First-principles data

With DFT (r2SCAN), we obtain for a 2D sheet of TaS2 (bilayer, parallel stacking, S above subsurface S) a work function of 5.14 eV. With PBE+D3(BJ), we obtain for a 2D sheet of NbS2 (double layer, 180° relative rotation, S facing a hollow of the other layer) a work function of 6.09 eV.